Computed values

* Ca₃S₂Te in P-3m1, biaxial ε∥ = -0.75%, (0001) plane: r2SCAN+D4 strain energy per atom 1.016 meV per atom, average in-plane stress (tensile positive) -0.785 GPa
* rutile-type calcium dibromide in P4₂/mnm: HSE06+BSE lowest direct exciton binding energy 1.088 eV, refractive index at λ = 589 nm from the Bethe–Salpeter equation 1.945
* CsIrS₂ in P6₃/mmc: v2-sregTM calculated minimum vertical band gap 1.463 eV
* ordered AlAs₀.₅Sb₀.₅ in P3m1, biaxial ε∥ = -1.2%, (10-10) plane: HSE06 hybrid DFT calculated electronic band gap 0.85 eV
* ordered InSe₀.₇₅S₀.₂₅ in R3m, ε = +1% along [11-20], all other strain components zero: HSE06+D3(BJ) calculated minimum vertical band gap 1.168 eV, strain energy per atom 0.650 meV per atom, longitudinal stress in uniaxial tension (+) or compression (−) 0.757 GPa
* dibarium germanate in Ama2: PBE0 calculated minimum vertical band gap 5.986 eV
* CdHfN2 in I41/amd: HSE06 hybrid DFT calculated minimum vertical band gap 2.725 eV, hole conductivity effective mass (directional harmonic mean) 0.561 m₀
* Zr₅Sn₃O₁₆ in P1: DFT (PBEsol) ΔHf -2.79 eV per atom
* HfPbSi₂O₈ in I-4m2: r2SCAN0+SOC calculated minimum vertical band gap 4.446 eV
* ordered Rb₀.₅Na₀.₅LiSe in P4mm: WC average electron effective mass 0.26 m₀
* Mg4Pt3AuSb4 in P-43m: DFT (PBEsol) G_Hill 37.38 GPa, polycrystalline Young's modulus (Hill) 99.13 GPa, maximum zone-centre vibrational frequency of the computational cell 247.6 cm⁻¹, Poisson's ratio (Hill) 0.326, longitudinal sound velocity vl (polycrystalline) 4.012 km s⁻¹, vt (polycrystal) 2.038 km s⁻¹
* ZnC₄H₄SeS₃ in P1: DFT (PBEsol) (remark: doubtful) average electron effective mass 1.57 m₀
* ordered MgSe₀.₁₂₅S₀.₁₂₅Te₀.₇₅ in Pm, +2% [010] uniaxial strain: WC calculated minimum vertical band gap 2.268 eV
* V₂MoCr in F-43m, biaxial ε∥ = +3%, (001) plane: r2SCAN meta-GGA (remark: without LO-TO splitting) maximum zone-center phonon frequency (no LO-TO splitting) 296 cm⁻¹
* SrAlF₆ in Fm-3m, biaxial ε∥ = +2.4%, (001) plane: PET-MAD-S 1.6 (machine-learned potential) volume per atom 19.3 Å3/atom
* Sr₂GeI₆ in R-3m: r2SCAN+D3(BJ) a-axis length 4.559 Å, c lattice constant 63.33 Å, ρ 4.411 g/cc, ⟨dNN⟩ 3.194 Å
* NbAsP in C2/m: DFT (PBEsol) G_Hill 99.09 GPa, polycrystalline Young's modulus (Hill) 243.4 GPa, Poisson's ratio (Hill) 0.228, longitudinal sound velocity vl (polycrystalline) 6.545 km s⁻¹, vt (polycrystal) 3.885 km s⁻¹, Debye temperature from elastic wave velocities 500.5 K
* Mg3Y3CuSi2 in P-62m: DFT (PBEsol) volume per atom 20.6 Å3/atom
* ordered K₀.₅Na₀.₅ZnAs in P-3m1: r2SCAN meta-GGA Tr(κL)/3 at room temperature 3.206 W m⁻¹ K⁻¹, in-plane (⊥ c) lattice thermal conductivity at room temperature 4.320 W m⁻¹ K⁻¹, lattice thermal conductivity κL along c at room temperature 0.979 W m⁻¹ K⁻¹, isotropic average of the lattice thermal conductivity tensor at room temperature in the absence of isotopic disorder 3.248 W m⁻¹ K⁻¹
* B5N2P2As in I-4m2: BLYP average electron effective mass 0.34 m₀
* CoMn₃Ni₄ in P4/mmm, +2.4% [110] uniaxial strain: PBEsol+SOC (remark: not the ground state) calculated electronic band gap 0.00 eV
* Ga₅Al₂As₄Sb₃ in R3m: DFT (PBEsol) G_Hill 34.14 GPa, polycrystalline Young's modulus (Hill) 86.13 GPa, C11 109.5 GPa, C12 38.35 GPa, C13 30.93 GPa, C33 122.2 GPa
* ordered In₀.₇₅Al₀.₂₅P₀.₂₅As₀.₇₅ in R3m, -3% [1-100] uniaxial strain: HSE06 hybrid DFT (remark: without LO-TO splitting) maximum zone-center phonon frequency (no LO-TO splitting) 370 cm⁻¹
* Sc₂HfZnN in P4/mmm: N12 mean density of states in a window of roughly ±0.2 eV centred on EF 0.374 states/eV per atom